{"formula": "α-quartz SiO2", "sg": "P3221", "case": "Ge on Si's site next to P on Si's site, charge +1", "xc": "DFT (r2SCAN)", "QTAIM charge of a single O atom 4.7 Å away from the defect centre [e]": -1.63}
{"formula": "amorphous HfO2 with 6.7 OH per nm²", "case": "O atom (bonded to H and C, and to Hf of the surface; donating an H bond to O) of intact adsorbed hexafluoroacetylacetone (enol), coverage 0.84 per nm²", "xc": "r²SCAN on r²SCAN+rVV10 geometries", "remark": "one small patch, and a learned potential made the glass; at best metastable, as a reacted form is lower; a bond of the surface opens", "Q_Bader of O (ground state) [e]": -1.25, "final-state Bader charge of O, including the core-hole charge [e]": -0.82, "extra electrons in the adsorbate's Bader volumes with the core hole relative to the ground state (overestimate of charge transfer)": 0.24}